DFT results

[r2SCAN+rVV10//rev-vdW-DF2] HF/Co(0001) (remark: the same calculation in rev-vdW-DF2 missed its lab check): ΔE_ads (negative for stable adsorption) = -0.21 eV
[optB88-vdW//rev-vdW-DF2] Cu(hfac)2 adsorbed on Al-terminated θ-CuAl2(001), hfac: hexafluoroacetylacetonate (remark: the same calculation in rev-vdW-DF2 missed its lab check): ΔE_ads (negative for stable adsorption) = -6.59 eV, E_f [Cu(s)/H₂O(g)/CH₄(g)/HF(g)/H₂(g) references] = 13.35 eV